| Formula | Symmetry | Method | Remark | Excess enthalpy over a mechanical mixture of R-3 Te₄O₉ and R-3 Se₄O₉ [meV atom⁻¹] |
|---|---|---|---|---|
| TeSe₇O₁₈ | R3, No. 146 | PBE0 | doubtful: it includes the strain energy of another functional's geometry | -45.64 |